CH$_2$NH_ads → CHNH_ads + H_ads on silicon-terminated TaSi$_2$(10$\bar{1}$2) by harmonic transition-state theory on rev-vdW-DF2 (remark: this method missed its lab check on barriers; the surface itself rearranges) -> base-10 logarithm of the forward reaction rate constant in s⁻¹ at 200 °C 5.7, base-10 logarithm of the forward reaction rate constant in s⁻¹ at 300 °C 7.0, base-10 logarithm of the forward reaction rate constant in s⁻¹ at 400 °C 7.9
amorphous oxide with a metal composition of In:Ga:Zn = 1:2:1, O atom (bonded to 2 In and 1 Ga; 3.96 Å from the defect) at interstitial H (charge -1; as H on metal; nearest metals Ga at 1.7 Å, In at 2.1 Å, In at 2.4 Å, Zn at 2.8 Å and In at 3.0 Å) by LAK on r2SCAN geometries (remark: such values missed their lab check; a learned potential made the glass; usually not the lowest form at this charge; includes a lasting rearrangement of the glass) -> ¹⁷O C_Q 5.25 MHz
zinc-blende GaAs [F-43m], N on As's site next to a vacancy of As, in its lowest form at each charge by hybrid DFT (HSE06) -> lowest of the three principal elastic dipole components, charge +3, Fermi level pinned to the VBM (positive = lattice dilation) -4.6 eV, median eigenvalue of P$_{ij}$ for q = +3 and E$_F$ = E$_v$ (positive = lattice expansion) -3.3 eV, largest principal value of the elastic dipole tensor in charge state +3 with the Fermi level at the VBM (positive for lattice expansion) 1.9 eV
the gas-phase dissociative ionization e⁻ + SnCl2(thf) → SnCl(thf)⁺ + Cl + 2 e⁻, thf: tetrahydrofuran by ωB97M-V//ωB97X-D3(BJ) (remark: not checked against measurements) -> thermochemical onset at 0 K 10.03 eV
otherwise H-covered Si(001)-(2×1) with SB steps (nonrebonded), reaction SiCl4(g) → SiCl3* + Cl* (dissociative adsorption) at two neighbouring atoms of a step's edge (bare Si and bare Si), 4.73 nm² slab cell by r2SCAN+rVV10 -> length of the newly formed Si-Si bond in the product 2.36 Å, formed Cl-Si bond length in the final state (FS) 2.09 Å
OH on the nitrogen site in freestanding monolayer h-BN by r2SCAN+rVV10 -> thermodynamically stable charge state with the Fermi level at mid-gap 0.00 e
bare NiSi(010), in the setting Pnma, whose b is the shortest axis, C atom (in C2H5; bonded to 2 H and C, and to Si of the surface) of reacted AlEt3 (split into C4H10Al (on Ni) and C2H5 (on Si)), coverage 0.89 per nm² by PBEsol ΔSCF on r2SCAN+rVV10 geometries (remark: not checked against measurements; the thin slab distorts; the surface is metastable, as it has a lower form; other products may be lower) -> core-level C 1s binding-energy shift (relative to C bonded to 2 H, C and Al in gaseous AlEt3, after adding the adsorbate-free surface's work function) -0.84 eV
Al(CH$_3$CH(CH$_2$)CH$_3$)2Cl → Al(CH$_3$CH(CH$_2$)CH$_3$)Cl + CH$_3$CH(CH$_2$)CH$_3$ (all species adsorbed, Al$_3$Ta(110), Al termination) by harmonic transition-state theory on rev-vdW-DF2 (remark: this method missed its lab check on barriers) -> common logarithm of the rate constant of the back reaction in s⁻¹ per site, at 300 °C and unit coverages 11.4, log10 of the reactive uptake coefficient per gas-surface collision at T = 300 °C 0.0
N on O's site in amorphous In-Ga oxide (In:Ga = 1:1), at an O site originally bonded to Ga at 1.83 Å, In at 2.09 Å, In at 2.10 Å by HISS (remark: a learned potential made the glass; not checked against measurements, and a related check on crystals missed; a single hole may be bound too weakly; one site in one model) -> transition level ε(0/1-) measured down from the CBM 0.63 eV, transition level ε(0/1-) measured from the VBM 2.87 eV
the first transition state in the aqueous cleavage of the Si-H bond of Si(AsH2)(SiH3)(OH)-H (a cluster model of silicon with arsenic) by water, 3 further explicit waters, in pure water, associative path; at this point: Si-O forms and 2 H transfers by B3LYP-D4/C-PCM -> interatomic distance r(Si-H) for the bond to the departing group 1.560 Å, abs(ν$_{imag}$) 356 cm-1, Si···O distance for the bond being formed 1.816 Å, angle θ between the incipient bond and the bond to the leaving group (LG) 171 deg
Ge-I, Y$_{Ge}$, charge state +1, off-center Y, free-carrier scattering neglected by r2SCAN + T-matrix and Boltzmann transport (remark: this method missed its lab check on dopants that give free carriers; rough, as an atom is too loosely held to be harmonic; sensitive to a small gap between the defect's levels) -> n$_{defect}$ for a 10% reduction in κ$_L$ at 300 K 2.3e+18 cm^-3, n$_{defect}$ for a 50% reduction in κ$_L$ at 300 K 4.5e+19 cm^-3
loss of OH from GeF(OH)$_3$ to give GeF(OH)$_2$ in the gas phase by PBE0-D3(BJ)//ωB97X-D3(BJ) (remark: not checked against measurements) -> bond dissociation energy at 0 K 4.26 eV